Relaxed structures from a DFT study of these cases:
- a 2-atom Pd cluster on α-cristobalite SiO2(101) with 2.4 OSiMe3 and 2.4 OH per nm²
- a single Pd adatom on α-cristobalite SiO2(101) with 2.4 OSiMe3 and 2.4 OH per nm²
- a 3-atom Pd cluster on α-cristobalite SiO2(101) with 2.4 OSiMe3 and 2.4 OH per nm²
- a 4-atom Pd cluster on α-cristobalite SiO2(101) with 2.4 OSiMe3 and 2.4 OH per nm²
- a 5-atom Pd cluster on α-cristobalite SiO2(101) with 2.4 OSiMe3 and 2.4 OH per nm²
- a 6-atom Pd cluster on α-cristobalite SiO2(101) with 2.4 OSiMe3 and 2.4 OH per nm²

They can include metastable forms and reference structures, such as a clean host or a free molecule. Learned potentials proposed many of the starting structures, and made any amorphous part.

A slab (C12H48O64Pd6Si36, net moment 2 μB), relaxed in PBEsol with the first 40 atoms held:
166
Lattice="12.8567 0 0 -2.0524 12.6918 0 0 0 30.6" pbc="T T F"
H 7.08 2.814 2
H 3.353 5.987 2
H -0.375 9.16 2
H 8.755 12.333 2
H 1.73 0.184 2.474
H 10.859 3.357 2.474
H 7.132 6.53 2.474
H 3.405 9.703 2.474
O 5.86 1.102 3.332
O 2.133 4.275 3.332
O 11.262 7.448 3.332
O 7.535 10.621 3.332
Si 6.589 2.542 3.355
Si 2.862 5.715 3.355
Si -0.866 8.888 3.355
Si 8.264 12.061 3.355
Si 2.254 0.294 3.843
O 9.266 0.518 3.774
Si 11.383 3.467 3.843
O 5.539 3.691 3.774
Si 7.656 6.64 3.843
O 1.812 6.864 3.774
Si 3.929 9.813 3.843
O 10.942 10.037 3.774
O 0 2.816 3.898
O 9.129 5.989 3.898
O 5.402 9.162 3.898
O 1.675 12.335 3.898
Si 5.232 0.017 4.345
O 2.383 1.84 4.29
Si 1.505 3.19 4.345
O 11.512 5.013 4.29
Si 10.634 6.363 4.345
O 7.785 8.186 4.29
Si 6.907 9.536 4.345
O 4.058 11.358 4.29
O 7.806 2.577 4.414
O 4.078 5.75 4.414
O 0.351 8.923 4.414
O 9.48 12.096 4.414
Si 9.106 1.72 4.848
Si 1.65 8.069 4.847
O 10.416 2.671 4.884
Si 5.38 4.892 4.859
O 6.688 5.847 4.882
O 2.963 9.017 4.882
Si 10.781 11.231 4.867
O -0.771 12.194 4.882
O 1.519 3.826 5.848
O 10.669 7.001 5.841
O 5.256 0.605 5.862
O 6.977 10.156 5.852
O 8.875 1.116 6.331
O 1.407 7.483 6.333
O 5.192 4.303 6.358
O 10.599 10.625 6.364
O 5.842 8.26 7.236
O 0.463 1.92 7.281
O 9.591 5.094 7.263
Si 10.243 6.578 7.346
Si 6.507 9.733 7.346
Si 4.82 0.22 7.383
Si 1.111 3.408 7.363
O 2.087 11.443 7.368
O 11.085 0.565 7.7
O 3.625 6.914 7.651
Si 9.586 1.172 7.783
O 7.372 3.777 7.802
Si 5.865 4.371 7.835
Si 2.137 7.541 7.776
O 3.75 1.308 7.92
O 9.14 7.608 7.936
O -0.123 10.055 7.882
Si -1.619 10.674 7.862
O 5.398 10.781 7.895
O -0.007 4.406 7.996
Si 12.561 0.893 8.276
O 9.719 2.688 8.344
O 2.392 3.487 8.344
Si 8.882 4.079 8.314
O 11.528 6.635 8.329
Si 5.082 7.263 8.269
O 6.112 0.283 8.365
O 5.943 5.894 8.403
O 2.243 9.043 8.377
O 7.728 9.758 8.411
Si 1.372 10.428 8.421
O -1.515 12.211 8.383
O 8.718 0.28 8.811
O 1.284 6.62 8.79
Si 3.627 2.591 8.902
O 4.983 3.484 8.856
Si -0.085 5.76 8.895
Si 8.978 8.873 8.949
O 10.312 9.806 8.875
Si 5.309 12.077 8.872
O 12.517 1.521 9.799
O 8.971 4.629 9.838
O 4.988 7.89 9.77
H 4.59 8.774 9.854
O 1.412 11.066 9.904
H 12.005 2.333 9.956
H 8.453 5.413 10.088
H -0.123 8.506 10.335
O 3.358 2.143 10.423
O 5.132 11.591 10.404
O -0.284 5.428 10.468
O 8.742 8.341 10.45
H 0.594 11.077 10.496
H 7.593 2.009 10.912
H 11.065 8.109 10.906
H 5.87 1.588 11.09
C -0.73 8.172 11.195
H 6.889 5.898 11.26
H 2.298 6.976 11.327
Pd -1.294 10.555 11.412
H 9.75 0.011 11.466
H 6.424 9.855 11.529
Pd 0.619 0.478 11.576
C 6.86 1.507 11.564
H 1.049 3.795 11.613
H 4.127 4.957 11.629
Si -0.095 6.501 11.754
Si 8.048 8.012 11.936
Si 5.291 12.424 11.85
Si 3.249 2.656 12.005
H 5.445 3.829 12.025
C 7.603 6.203 12.044
H 5.607 8.354 12.013
H 8.459 5.512 12.065
H -0.584 8.867 12.087
C 1.698 6.71 12.211
C 6.488 8.986 12.199
C 4.405 4.099 12.262
Pd 9.308 11.799 12.327
H 3.627 0.276 12.423
C 1.498 3.156 12.389
C 7.091 12.454 12.386
H 6.837 2.06 12.517
H 0.828 2.257 12.555
H 2.13 5.807 12.665
H 3.184 11.451 12.716
H 7.377 11.466 12.848
H 10.71 5.689 12.902
H 1.789 7.535 12.938
H 7.067 6.069 12.999
H 9.271 0.567 13.129
C 3.719 1.196 13.08
C 4.22 11.538 13.085
C 11.778 5.77 13.155
H 10.21 7.925 13.236
H 6.454 9.342 13.241
H 4.368 4.434 13.312
C 9.232 8.419 13.317
H 9.363 9.547 13.289
H 4.6 10.521 13.261
Pd 0.071 12.032 13.278
H 1.478 3.699 13.35
H -0.71 4.756 13.379
H 4.75 1.192 13.46
Pd 10.97 10.547 13.933
H 3.022 1.148 13.954
Pd 12.743 0.458 14.105
H -0.985 6.376 14.071
H 4.197 12.065 14.053
H 8.767 8.141 14.278

A slab (C12H48O64Pd6Si36, net moment 2 μB), relaxed in rev-vdW-DF2 with the first 40 atoms held:
166
Lattice="12.8567 0 0 -2.0524 12.6918 0 0 0 30.6" pbc="T T F"
H 7.08 2.814 2
H 3.353 5.987 2
H -0.375 9.16 2
H 8.755 12.333 2
H 1.73 0.184 2.474
H 10.859 3.357 2.474
H 7.132 6.53 2.474
H 3.405 9.703 2.474
O 5.86 1.102 3.332
O 2.133 4.275 3.332
O 11.262 7.448 3.332
O 7.535 10.621 3.332
Si 6.589 2.542 3.355
Si 2.862 5.715 3.355
Si -0.866 8.888 3.355
Si 8.264 12.061 3.355
Si 2.254 0.294 3.843
O 9.266 0.518 3.774
Si 11.383 3.467 3.843
O 5.539 3.691 3.774
Si 7.656 6.64 3.843
O 1.812 6.864 3.774
Si 3.929 9.813 3.843
O 10.942 10.037 3.774
O 0 2.816 3.898
O 9.129 5.989 3.898
O 5.402 9.162 3.898
O 1.675 12.335 3.898
Si 5.232 0.017 4.345
O 2.383 1.84 4.29
Si 1.505 3.19 4.345
O 11.512 5.013 4.29
Si 10.634 6.363 4.345
O 7.785 8.186 4.29
Si 6.907 9.536 4.345
O 4.058 11.358 4.29
O 7.806 2.577 4.414
O 4.078 5.75 4.414
O 0.351 8.923 4.414
O 9.48 12.096 4.414
Si 9.104 1.717 4.854
O 10.418 2.671 4.894
Si 5.379 4.889 4.865
O 6.69 5.848 4.893
Si 1.649 8.066 4.855
O 2.965 9.016 4.892
Si 10.78 11.229 4.874
O -0.768 12.193 4.893
O 1.531 3.838 5.846
O 10.666 7.011 5.84
O 5.243 0.622 5.859
O 6.964 10.161 5.854
O 8.861 1.1 6.333
O 1.4 7.468 6.338
O 5.188 4.282 6.36
O 10.597 10.613 6.372
O 0.421 1.925 7.237
O 9.526 5.115 7.242
O 5.795 8.274 7.247
Si 1.069 3.418 7.346
Si 10.193 6.599 7.338
Si 6.46 9.754 7.345
Si 4.778 0.236 7.372
O 2.058 11.445 7.35
O 11.066 0.526 7.714
O 3.602 6.874 7.692
Si 9.573 1.16 7.788
O 7.353 3.73 7.845
Si 5.851 4.35 7.846
Si 2.117 7.524 7.792
O 3.683 1.317 7.891
O -0.066 4.429 7.934
O 9.083 7.646 7.897
O -0.139 10.038 7.925
Si -1.634 10.672 7.879
O 5.341 10.814 7.864
Si 12.548 0.896 8.261
O 9.737 2.69 8.32
Si 8.875 4.072 8.311
Si 5.07 7.248 8.284
O 6.06 0.321 8.369
O 2.32 3.489 8.375
O 5.955 5.887 8.388
O 11.459 6.644 8.354
O 2.248 9.038 8.375
O 7.671 9.794 8.427
Si 1.372 10.423 8.424
O -1.508 12.222 8.377
O 8.677 0.298 8.82
O 1.227 6.627 8.801
Si 3.571 2.586 8.902
O 4.929 3.485 8.855
Si -0.142 5.755 8.881
Si 8.927 8.894 8.941
O 10.269 9.822 8.886
Si 5.258 12.099 8.862
O 12.52 1.562 9.773
O 9.001 4.636 9.835
O 4.998 7.859 9.798
H 11.987 2.361 9.933
H 4.554 8.716 9.917
O 1.447 11.081 9.904
H 8.49 5.425 10.081
O 3.322 2.111 10.425
O -0.327 5.365 10.444
O 8.68 8.326 10.43
H -0.265 8.453 10.419
O 5.07 11.609 10.394
H 0.652 11.1 10.508
H 7.516 2.032 10.78
H 10.93 7.995 10.935
H 5.792 1.64 10.974
H 6.738 5.956 11.075
C -0.879 8.063 11.249
H 4.028 5.064 11.347
H 9.662 0.085 11.447
H 2.187 6.985 11.365
H 6.348 9.858 11.405
C 6.776 1.57 11.455
H 1.044 3.857 11.537
Pd -1.299 10.525 11.541
Pd 0.666 0.474 11.562
H 5.397 4.011 11.762
Si -0.192 6.4 11.772
Si 5.202 12.492 11.818
C 7.372 6.217 11.936
Si 7.938 7.999 11.898
Si 3.247 2.772 11.963
C 4.365 4.27 12.032
H 8.184 5.484 12.043
H 5.532 8.493 12.193
H -0.775 8.719 12.164
C 6.453 9.091 12.183
C 1.492 3.258 12.34
C 1.586 6.739 12.254
Pd 9.326 11.844 12.341
H 6.762 2.168 12.379
C 7.003 12.569 12.364
H 0.838 2.365 12.519
H 3.745 0.461 12.629
H 3.108 11.472 12.658
H 10.629 5.438 12.81
H 2.077 5.916 12.786
H 6.733 6.106 12.825
H 1.596 7.624 12.913
H 7.309 11.62 12.868
H 9.184 0.717 13.066
H 4.375 4.693 13.051
C 11.674 5.577 13.125
C 4.121 11.622 13.065
C 3.782 1.441 13.174
H 6.55 9.591 13.157
H 1.465 3.835 13.279
H 12.086 4.581 13.347
H 10.03 7.638 13.254
C 9.132 8.261 13.307
H 9.447 9.335 13.327
H 4.533 10.632 13.304
Pd 0.067 12.07 13.358
H 4.807 1.54 13.559
H 3.089 1.426 14.039
H 4.035 12.189 14.005
Pd 12.728 0.614 14.117
H 11.681 6.164 14.056
Pd 10.912 10.682 14.108
H 8.61 8.037 14.252
